Calculated properties

| Compound | Functional | Remark | Thermochemical threshold energy at 0 K [eV] |
|---|---|---|---|
| the gas-phase ion-pair formation e⁻ + IrF3Cl → IrF3⁺ + Cl⁻ + e⁻ | B2GP-PLYP-D3(BJ)//ωB97X-D3(BJ) | not checked against measurements; includes a large, rough spin-orbit shift; a ground state's spin is unsure | 10.12 |
| electron-impact dissociative attachment of COF2 gas forming CF2 and O⁻ | B2GP-PLYP-D3(BJ)//ωB97X-D3(BJ) | not checked against measurements | 5.40 |
| dissociative electron ionization of gaseous RuH2(CO) to CO, rearranged RuH2⁺ and 2e⁻ | PBE0-D3(BJ)//ωB97X-D3(BJ) | not checked against measurements | 9.99 |
| electron-impact ion-pair formation from gas-phase BCl3 giving BCl2⁺ and Cl⁻ | ωB97M-V//ωB97X-D3(BJ) | not checked against measurements | 8.78 |
| dissociative electron capture by GaF yielding Ga⁻ + F in the gas phase | B2GP-PLYP-D3(BJ)//ωB97X-D3(BJ) | not checked against measurements; an atom's spin-orbit lowering may be too small | 5.81 |
| the gas-phase dissociative ionization e⁻ + PCl2(SH) → PCl2⁺ + SH + 2 e⁻ | PBE0-D3(BJ)//ωB97X-D3(BJ) | not checked against measurements | 11.31 |
| the gas-phase dissociative electron attachment e⁻ + Ir(MeCp) → Ir⁻ + MeCp | r2SCAN-D4//ωB97X-D3(BJ) | not checked against measurements | 1.40 |
| gas-phase dissociative ionization e⁻ + GaMe(iPr) → GaMe⁺ + iPr + 2 e⁻ | r2SCAN-D4//ωB97X-D3(BJ) | not checked against measurements | 8.73 |